According to r2SCAN+SOC, the (100) surface of TiW2 (space group I4/mmm) (11.0 Å film) has a surface energy σ of 3.33 J m⁻².
According to HSE12+SOC, a (100) film of AgAlO2 (about 11 Å thick, with Na for the outermost Ag) has an IP of 6.16 eV.
According to DFT (LDA), V2TiMoO8 (space group Immm, #71) has a N(E) within ~0.4 eV of EF of 0.635 states/eV per atom, a spin polarization ratio near the Fermi energy of 43.64 % and a max. atomic spin moment ms of 1.158 μB.
According to SevenNet-0 (machine-learned potential), the neutral point defect V_Si in Cu2SiTe4 (space group I-42m, #121) (35-atom cell, from the pure elements) has a formation energy of 0.63 eV.
At the PBEsol+DMFT level, Cs2PdNiH6 (space group P-3m1, #164) shows a calculated band-gap energy of 0.00 eV.
At the r2SCAN-L level, Pt2STe3 (space group C2/m, #12) shows a calculated band-gap energy of 0.00 eV.
At the DFT-r2SCAN level, the (001) surface of NpS (space group Fm-3m) (13.5 Å film) shows a net magnetization of 2.13 μB per atom.
According to HISS, the point defect Au_Rh in Nb3Rh (space group Pm-3n, #223) (25% Au) has a N(E) within ~0.4 eV of EF of 0.702 states/eV per atom.